Calculated properties

1. LaAuZn3 (Cmcm), (101) surface, ending in Zn over LaAuZn: DFT (r2SCAN) mean of the two principal surface stresses (tension positive) 0.3 N/m
2. (001)-oriented orthorhombic LaMg₄Pd surface (#51), La termination above 2 Mg: DFT (r2SCAN) mean of the two principal surface stresses (tension positive) 1.2 N/m
3. (101)-oriented tetragonal BaFe₂P₂ surface (#139), a half-occupied layer of Ba termination above Fe: DFT (r2SCAN) mean of the two principal surface stresses (tension positive) -0.1 N/m
4. ErCuGe (P63mc), (10-10) surface, ending in CuGe over 2 Er: DFT (r2SCAN) mean of the two principal surface stresses (tension positive) 0.9 N/m
5. (101)-oriented tetragonal La₅Sn₃O surface (#140), a half-occupied layer of La termination above Sn: DFT (r2SCAN) mean of the two principal surface stresses (tension positive) 0.3 N/m
6. (100)-oriented cubic ordered Mg₀.₁₂₅Cd₀.₈₇₅Te surface (#216), a half-occupied layer of Cd termination above 4 Te: r²SCAN+rVV10 mean of the two principal surface stresses (tension positive) 0.1 N/m
7. (110)-oriented cubic Co₂AlSi surface (#225), Co₂AlSi termination above Co₂AlSi: DFT (r2SCAN) mean of the two principal surface stresses (tension positive) 3.9 N/m
8. antifluorite Li2Se (Fm-3m), (110) surface, ending in half a plane of Li2Se over Li2Se: DFT (r2SCAN) mean of the two principal surface stresses (tension positive) 0.1 N/m
9. (112)-oriented tetragonal ordered SrAu₂Ge₁.₅Si₀.₅ surface (#115), AuGe termination above Sr₂Au₂GeSi: DFT (r2SCAN) mean of the two principal surface stresses (tension positive) 1.2 N/m
10. (01-15)-oriented rhombohedral P surface, P termination above P: r²SCAN+rVV10 mean of the two principal surface stresses (tension positive) -0.4 N/m
11. (10-14)-oriented rhombohedral LaZnAsO surface (#166), ZnO termination above LaAs: DFT (r2SCAN) mean of the two principal surface stresses (tension positive) 0.4 N/m
12. La4Mg7Ge6 (C2/m), (100) surface, ending in half a plane of Mg over Mg and Mg: DFT (r2SCAN) mean of the two principal surface stresses (tension positive) 0.8 N/m
13. (10-14)-oriented rhombohedral NaHoSe₂ surface (#166), NaHoSe₂ termination above NaHoSe₂: r²SCAN+rVV10 (remark: 4f levels left out) mean of the two principal surface stresses (tension positive) 0.6 N/m
14. (001)-oriented tetragonal HfGeSe surface (#129), Se termination above Hf: DFT (r2SCAN) mean of the two principal surface stresses (tension positive) 3.4 N/m
15. Heusler TmAu2In (Fm-3m), (100) surface, ending in half a plane of Au over TmIn: DFT (r2SCAN) mean of the two principal surface stresses (tension positive) 0.6 N/m
16. (01-15)-oriented rhombohedral Sc₄S surface (#166), Sc termination above Sc₂S: DFT (r2SCAN) mean of the two principal surface stresses (tension positive) 0.7 N/m
17. (31-2)-oriented monoclinic Sc₄SbTe₄ surface (#12), Sc₄SbTe₄ termination above Sc₄SbTe₄: r²SCAN+rVV10 mean of the two principal surface stresses (tension positive) 1.0 N/m
18. Cs2P3 (Fmmm), (110) surface, ending in Cs over 2 P: r²SCAN+rVV10 mean of the two principal surface stresses (tension positive) 0.2 N/m
19. (11-20)-oriented rhombohedral CsBrF₆ surface (#148), F termination above F and F: DFT (r2SCAN) mean of the two principal surface stresses (tension positive) 0.1 N/m
20. (01-111)-oriented rhombohedral Sr₂N surface (#166), Sr termination above Sr, N and Sr: r²SCAN+rVV10 mean of the two principal surface stresses (tension positive) 0.6 N/m
21. (100)-oriented orthorhombic CaPdAl surface (#57), Ca termination above Pd: DFT (r2SCAN) mean of the two principal surface stresses (tension positive) 1.3 N/m
22. Sr2RhO4 (I4/mmm), (001) surface, ending in O over Sr: DFT (r2SCAN) mean of the two principal surface stresses (tension positive) 1.6 N/m
23. Sb3O7F (Cmmm), (010) surface, ending in Sb over O: DFT (r2SCAN) mean of the two principal surface stresses (tension positive) 2.3 N/m
24. (010)-oriented monoclinic Rb₈Fe₂O₇ surface (#14), Rb termination above Rb, O, FeO₂, Rb, Rb, O, Rb, Rb, FeO₂, O, Rb, Rb, Rb, Rb, O, FeO₂, Rb and Rb: r²SCAN+U mean of the two principal surface stresses (tension positive) 0.6 N/m